At the harmonic transition-state theory on rev-vdW-DF2 level, the dissociation of adsorbed Si2H6 into SiH3SiH2* and H* on Rh(211) bearing 1.7 hexafluoroacetylacetonate per nm² (1.78 nm² cell, hfac: hexafluoroacetylacetonate) (remark: this method missed its lab check on clean surfaces' barriers; the layer rearranges into a higher form than its reference, and a lower one may exist; an adsorbate has partly split; an adsorbed state may be short-lived; the layer has a lower arrangement that the search missed; the search may have missed a lower arrangement of the layer; the saddle is mainly another motion than the bond's breaking) shows a log10 of the reverse rate coefficient in s⁻¹ per surface site at 300 °C, for unit coverages of the reacting species of -16.0.

According to harmonic transition-state theory on rev-vdW-DF2, the decomposition of surface-bound AlH(CH3)2Cl to surface-bound AlH(CH3)Cl and CH3 on aluminum-terminated NiAl(100) (remark: this method missed its lab check on barriers; the path may not begin at the reactant's pose; no saddle, as the path falls straight to the products) has a log10 of the reverse rate coefficient in s⁻¹ per surface site at 300 °C, for unit coverages of the reacting species of 7.3.